Computed values

We ran rMS-RPBEl on a Cd dopant on a Sn site in Ag₆SbSn in P4/mmm (1/4 substitution) (remark: doubtful: it includes the strain energy of another functional's geometry) and found that its substitution energy E_sub is 0.07 eV.
We ran optPBE-vdW on a neutral C-on-N antisite (next to 6 Zr) in CN₄NbZr₄ in R3̄m (30 atoms per supercell) and found that its electronic DOS in a window of about ±0.4 eV centered on the Fermi energy is 0.314 states/eV per atom.
When a (010)-oriented slab of Cu₂NiTi (thickness: approx. 8 Å, indexing: ordered cell, substitution: Co for outermost Cu) is calculated with GGA-PBEsol, the average distance from each atom to its closest neighbor is 2.323 Å, the distance between the outermost atomic planes is 5.915 Å and the dNN between a substituted site and the rest of the film is 2.252 Å.
We ran HISS on the (100) surface of CdHgSSe in Pmn2₁ (thickness t = 10.6 Å) and found that its calculated lowest direct bandgap is 2.193 eV.
When a Pb dopant on a Sn site in NbSnZr in I4/mmm (1/10 substitution) is calculated with GGA-PBEsol, the electronic DOS in a window of about ±0.4 eV centered on the Fermi energy is 0.585 states/eV per atom.
When a Te dopant on an As site (site 1 of 2) in ordered AlAs₀.₆Sb₀.₄ in Cm (1/15 substitution) is calculated with GGA-PBEsol (remark: doubtful), the substitution energy E_sub is 0.85 eV.
We ran r2SCAN+rVV10 on a neutral Fe-on-Nb antisite in F₆FeNb in Fm3̄m (32 atoms per supercell) (remark: doubtful: the run may have ended in a false, metastable or unconverged electronic or spin state) and found that its electronic DOS in a window of about ±0.4 eV centered on the Fermi energy is 0.455 states/eV per atom and its near-EF spin polarization is -99.81 %.
We ran GGA-PBEsol on the (001) surface of CrSi in P4/nmm (10.3 Å film) and found that its electronic DOS in a window of about ±0.2 eV centered on the Fermi energy is 0.731 states/eV per atom, its near-EF spin polarization is -20.81 % and its max. atomic spin moment ms is 1.975 μ_B.